Ta3W2 [I4/mmm] / PBEsol / calculated band-gap energy: 0.00 eV
Ga10Si2O19 [Pm] / r²SCAN / enthalpy of formation: -2.19 eV/atom